We ran r2SCAN on monoclinic MgSi (P2_1/m) and found that its calculated band gap is 0.0 eV.
When monoclinic CoO2 (C2/m) is calculated with r²SCAN+U, the calculated band gap is 1.1 eV.
When Li2CrO3 (Fddd) is calculated with r²SCAN+U, the calculated band gap is 0.9 eV.
When trigonal CsCu3O2 (P-3m1) is calculated with r²SCAN+U, the calculated band gap is 2.0 eV.
We ran HSE06 on orthorhombic Na2Li2B2O5 (Cmcm) and found that its calculated band gap is 6.3 eV.
When RaTe3 (P-421m) is calculated with HSE06, the calculated band gap is 1.6 eV.
We ran HSE06 on CdZnSb3As (P41) and found that its calculated band gap is 1.0 eV.
When NaMg5CdInO8 (Pm) is calculated with r2SCAN, the calculated band gap is 1.7 eV.
We ran r2SCAN on trigonal Ho8Bi3O8Te (P-3m1) (remark: 4f levels left out) and found that its calculated band gap is 0.0 eV.
When triclinic SrWSiN4 (P1) is calculated with DD-r²SCANH with spin-orbit coupling, the calculated band gap is 4.5 eV.
We ran r2SCAN on hexagonal Tb3Al (P6_3/mmc) (remark: 4f levels left out) and found that its calculated band gap is 0.0 eV.
We ran evGW0 on orthorhombic Ge3SiO8 (Immm) and found that its calculated band gap is 5.5 eV.
We ran HSE06 on rhombohedral MgGa6SiO12 (R-3) and found that its calculated band gap is 4.7 eV.
When triclinic Ca10Cr4O17(PO4)2 (P1) is calculated with r²SCAN+U, the calculated band gap is 0.5 eV.
When tetragonal CuNi6O12 (I-4m2) is calculated with r2SCAN, the calculated band gap is 0.0 eV.
When triclinic Ru4Os5Ga3Al3Si9 (P-1) is calculated with PBEsol, the calculated band gap is 0.3 eV.
We ran r²SCANh on monoclinic Ca4MgAl10C10 (C2/m) and found that its calculated band gap is 1.9 eV.
When Ga2Al3 (R-3m) is calculated with r2SCAN, the calculated band gap is 0.0 eV.
When rhombohedral LiAlW4Si7N16 (R3m) is calculated with r2SCAN, the calculated band gap is 2.2 eV.
We ran r2SCAN on orthorhombic KCuS2 (Cmcm) and found that its calculated band gap is 0.9 eV.
When orthorhombic CdZnP4 (Pna2_1) is calculated with HSEsol, the calculated band gap is 1.9 eV.
When ramsdellite MnO2 (Pnma) is calculated with r²SCAN+U, the calculated band gap is 1.9 eV. When MnO2 (β) is measured, the band gap is 0.26 eV (thermal gap from intrinsic conduction, intrinsic conductivity vs temperature).
We ran r2SCAN on tetragonal Sn3Ge (P-4) and found that its calculated band gap is 0.2 eV.
When monoclinic Rb2ZnSnTe4 (C2/c) is calculated with r²SCAN+rVV10, the calculated band gap is 0.9 eV.